{"compound": "hydroxylated α-cristobalite SiO2(101) (single silanols, 4.9 OH/nm²)", "system": "band of the antisymmetric N-C stretch of CH3 bonded to N (2 modes per cell) at the reacting site after the step Hf-O-H* + Hf(NMe2)4 → Hf-O-Hf(NMe2)3* + HNMe2 (earlier: HfCl4 binds at O-H and loses Cl as HCl, then H2O replaces the grafted group's Cl with OH, releasing HCl (three times)), 1.6 nm² cell", "method": "r2SCAN+rVV10", "remark": "such values missed their lab check in r2SCAN+rVV10; the product may have lower forms", "harmonic frequency ω of the band's lowest-frequency mode [cm⁻¹]": 1171, "harmonic wavenumber of the highest mode in the band [cm⁻¹]": 1177}